Calculated properties

Rb$_3$Mn$_2$CAs$_2$ (I4/mmm, No. 139)
functional: DFT-r2SCAN
density: 4.13 g cm⁻³
energy above the convex hull of competing phases: 70 meV/atom
E$_{coh}$: 3.18 eV atom⁻¹

Sc3Co4Al (I4/mmm)
functional: DFT-PBE
density: 5.81 g cm⁻³
energy above the convex hull of competing phases: 28 meV/atom
E$_{coh}$: 4.89 eV atom⁻¹
DOS at the Fermi level: 0.36 per eV per atom

alpha-gallium germanium telluride
functional: DFT-PBE
density: 4.82 g cm⁻³
energy above the convex hull of competing phases: 1 meV/atom
E$_{coh}$: 3.17 eV atom⁻¹
experiment: density = 5.46 g/cm³ (rhombohedral, calculated from lattice parameters, X-ray)

Co(OH)F (cobalt fluoride hydroxide) (Pmn2$_1$, No. 31)
functional: DFT-r2SCAN
density: 4.40 g cm⁻³
energy above the convex hull of competing phases: 1 meV/atom
E$_{coh}$: 4.23 eV atom⁻¹

Cs$_2$KCeCl$_6$ (Fm$\bar{3}$m, No. 225)
functional: DFT-r2SCAN
density: 2.93 g cm⁻³
energy above the convex hull of competing phases: 20 meV/atom
E$_{coh}$: 3.86 eV atom⁻¹

CuMnO3 (Imm2)
functional: DFT-r2SCAN
density: 6.01 g cm⁻³
energy above the convex hull of competing phases: 81 meV/atom
E$_{coh}$: 4.56 eV atom⁻¹

KLu$_2$F$_7$ (Cmmm, No. 65)
functional: DFT-r2SCAN
density: 5.34 g cm⁻³
energy above the convex hull of competing phases: 38 meV/atom
E$_{coh}$: 5.65 eV atom⁻¹

TaV3Ru2B4 (Amm2)
functional: DFT-r2SCAN
density: 9.18 g cm⁻³
energy above the convex hull of competing phases: 112 meV/atom
E$_{coh}$: 6.59 eV atom⁻¹
DOS at the Fermi level: 0.79 per eV per atom

LiBC (P63/mmc)
functional: DFT-PBE
density: 2.15 g cm⁻³
energy above the convex hull of competing phases: -270 meV/atom
E$_{coh}$: 5.62 eV atom⁻¹

TlMo3Se3 (P63/m)
functional: DFT-r2SCAN
density: 7.45 g cm⁻³
E$_{coh}$: 4.38 eV atom⁻¹

KCl$_3$ (potassium trichloride) (R$\bar{3}$m, No. 166)
functional: DFT-r2SCAN
density: 2.22 g cm⁻³
E$_{coh}$: 2.34 eV atom⁻¹

CrOCl (chromium(III) oxide chloride) (Pmmn, No. 59)
functional: r²SCAN+U+rVV10
density: 3.62 g cm⁻³
energy above the convex hull of competing phases: 24 meV/atom
experiment: density = 3.5 g/cm³

BaCdBiAs (I4/mmm, No. 139)
functional: DFT-r2SCAN
density: 7.20 g cm⁻³
E$_{coh}$: 2.84 eV atom⁻¹
DOS at the Fermi level: 0.091 per eV per atom

CsCaAlF$_6$ (F$\bar{4}$3m, No. 216)
functional: DFT-r2SCAN
density: 3.64 g cm⁻³
energy above the convex hull of competing phases: 78 meV/atom
E$_{coh}$: 5.07 eV atom⁻¹

TiNiGe (Pnma)
functional: DFT-PBE
density: 7.07 g cm⁻³
energy above the convex hull of competing phases: 10 meV/atom
E$_{coh}$: 5.27 eV atom⁻¹
DOS at the Fermi level: 0.15 per eV per atom
experiment: density = 7.11 g/cm³ (NiTiSi type, 293 K, X-ray density, X-ray diffraction)

NiFe$_2$VO$_6$ (Pc, No. 7)
functional: DFT-r2SCAN
density: 5.36 g cm⁻³

ordered K$_{1.5}$Li$_{1.5}$P (R$\bar{3}$m, No. 166)
functional: r²SCAN+rVV10
density: 1.59 g cm⁻³
energy above the convex hull of competing phases: 36 meV/atom
E$_{coh}$: 2.39 eV atom⁻¹

Hg$_2$ThOF$_6$ (Fd$\bar{3}$m, No. 227)
functional: DFT-r2SCAN
density: 8.53 g cm⁻³
energy above the convex hull of competing phases: 105 meV/atom
E$_{coh}$: 4.19 eV atom⁻¹

RbInH2 (Pnma)
functional: DFT-r2SCAN
density: 3.53 g cm⁻³
energy above the convex hull of competing phases: -37 meV/atom
E$_{coh}$: 2.19 eV atom⁻¹

SmInF$_6$ (Imma, No. 74)
functional: DFT-PBE
density: 3.08 g cm⁻³
energy above the convex hull of competing phases: 46 meV/atom

LaPdBi (F$\bar{4}$3m, No. 216)
functional: DFT-r2SCAN
density: 9.09 g cm⁻³
energy above the convex hull of competing phases: -95 meV/atom
E$_{coh}$: 4.54 eV atom⁻¹

UAu$_2$Bi$_7$ (P$\bar{3}$m1, No. 164)
functional: DFT-r2SCAN
density: 10.57 g cm⁻³
energy above the convex hull of competing phases: 35 meV/atom
E$_{coh}$: 2.94 eV atom⁻¹
DOS at the Fermi level: 0.35 per eV per atom

VFe$_2$Be (Fm$\bar{3}$m, No. 225)
functional: DFT-r2SCAN
density: 6.98 g cm⁻³
energy above the convex hull of competing phases: 129 meV/atom
E$_{coh}$: 4.49 eV atom⁻¹
DOS at the Fermi level: 0.71 per eV per atom

K$_5$BiO$_4$ (Cm, No. 8)
functional: DFT-r2SCAN
density: 3.41 g cm⁻³
energy above the convex hull of competing phases: 68 meV/atom
E$_{coh}$: 3.14 eV atom⁻¹